Calculated properties

At the DFT (PBE) level, the TiVCo2Si2 (010) surface (P2_1/m) (slab thickness = 5.5 Å) shows a surface formation energy of 2.72 J/m².